Compound & Case & Theory & Remark & Enthalpy of mixing from the two-dimensional end members In$_6$TeSe$_3$S$_2$ and Al$_6$TeSe$_3$S$_2$ of the same structure type [meV atom⁻¹] \\
\hline
Al4In2TeSe3S2 & sheet & DFT (PBE) & doubtful: it includes the strain energy of another functional's geometry & -15.84 \\